{"formula": "reaction Ir(MeCp)(chd)* → Ir(MeCp)* + chd* on Ir(111) precovered with 5.6 NH per nm²", "case": "1.61 nm² cell, chd: 1,3-cyclohexadiene", "xc": "harmonic transition-state theory on RPBE//rev-vdW-DF2", "remark": "the layer has a lower arrangement that the search missed; the search may have missed a lower arrangement of the layer; a lower path, on which other bonds change too, may exist; DFT didn't follow the whole path; may be too fast, as any rise to the separated fragments isn't counted", "base-10 logarithm of the reaction probability per incident gas molecule at 300 °C, if not blocked by the layer": -28.0}
{"formula": "clean Re(0001) single-crystal surface", "case": "ordered monolayer of the carboxylic acid C13H26O2 (R-COOH → RCOO* + ½ H2, R = dodecyl), coverage 3.81 molecules nm⁻², 1 per surface cell", "xc": "rev-vdW-DF2", "remark": "this kind of calculation missed its lab check; such tilts were far too large", "cant angle of the chains from the surface normal [°]": 50}